Computed values

Compound & Case & Theory & Remark & Relative enthalpy ΔH at 298 K (isolated reactants taken as zero) [kJ mol⁻¹] \\
\hline
entrance-channel complex of the gas-phase WCl5 + SiH(OSiH3)3 → W(Si(OSiH3)3)Cl4 + HCl reaction & doublet; second reactant: a molecular model of a hydride; surface modeled: silica & ωB97M-V//ωB97X-D3(BJ) & not checked against measurements; strong spin-orbit coupling is left out & -56.0 \\